DFT results

w-aluminium nitride, Hf_Al, charge -1, spin 1, about Cs symmetry, nucleus: Al with 4 N at 1.87 to 1.91 Å, 3.35 Å from the atom with the most spin
functional: hybrid DFT (HSE06)
remark: the ground state is unsure; the isotropic part lacks core polarization
smallest-magnitude principal component of A(²⁷Al): 16.9 MHz
²⁷Al principal hyperfine constant A_ii (middle in magnitude): 17.1 MHz
largest-magnitude principal component of A(²⁷Al): 19.7 MHz